DFT results

formula  symmetry  case  experiment  theory  remark  result
trigonal AlAgS2  P3m1  +1% biaxial strain in the (10-10) plane, other dimensions held  -  DFT (r2SCAN)  -  lowest q = 0 optical phonon frequency ν_opt (minus sign if imaginary) 25.34 cm⁻¹
tetragonal SnCdAg2Te4  I-42m  -  -  DFT-PBEsol  -  E_f -0.15 eV/atom
rhombohedral SnSi7C8  R3m  -  -  LC-ωPBE+SOC  -  calculated Eg (direct) 8.205 eV
monoclinic BiLaBa2O6  C2/m  -4.5% uniaxial strain along [010], other dimensions held  -  HSE12  without LO-TO splitting  highest-frequency Γ mode without LO–TO splitting 728 cm⁻¹
tetragonal GaNb2AlSb2  P-4m2  -  -  hybrid DFT (HSE06)  -  lowest q = 0 optical phonon frequency ν_opt (minus sign if imaginary) 101.3 cm⁻¹
monoclinic PbNiZr2  P2_1/m  -  -  DFT (r2SCAN)  -  average of the 2 shortest interatomic distances from the Pb site 2.712 Å
orthorhombic VPSe  Immm  -  -  hybrid DFT (HSE06)  -  magnetic moment 0.30 Bohr magnetons per atom
orthorhombic Sc2CaSrSb2O2  Pmm2  -  -  hybrid DFT (HSE06)  -  E_f -2.18 eV/atom
MoIr2Al  P4/mmm  -  -  vdW-DF-C09  -  electronic density of states near the Fermi level (within about 0.2 eV) 0.318 states/eV per atom; average vF 6.696 10⁵ m/s
BeMn4Se2Te3  Cm  on the lattice of BeCd4Se2Te3  -  SevenNet-l3i5 (machine-learned potential)  -  lowest q = 0 optical phonon frequency ν_opt (minus sign if imaginary) 42.29 cm⁻¹
orthorhombic CdHgSe2  Pmc2_1  -  -  DFT (r2SCAN)  -  ρ_calc 6.691 g/cc; mean NN distance 2.660 Å; cell length a 4.359 Å; unit-cell edge length b 7.533 Å; lattice constant c 7.119 Å; average of the 4 shortest interatomic distances from the Hg site 2.678 Å
tetragonal CuIn2Co  P4/mmm  -  -  DFT (r2SCAN)  not the ground state  ρ_calc 9.223 g/cc; mean NN distance 2.727 Å; cell length a 3.204 Å; lattice constant c 6.176 Å; average of the 12 shortest interatomic distances from the In site 2.877 Å
rhombohedral AuPd2RhMg4  R-3m  -1% uniaxial strain along [0001]  -  HISS+SOC  -  calculated Eg 0.00 eV
AlB2-type CrB2  P6/mmm  +2.25% shear strain between [1-100] and [11-20]  unstrained CrB2 (P6/mmm): band gap 0 eV (a metal, no gap)  HISS  -  calculated Eg 0.00 eV
baddeleyite-type NbNO  P2_1/c  -  -  DFT (r2SCAN)  -  one-third of the trace of the high-frequency dielectric tensor 9.394; zero-frequency electronic refractive index (directional average) 3.065
CdGa2Se2  R-3m  -  -  hybrid DFT (HSE06)  -  calculated Eg 0.49 eV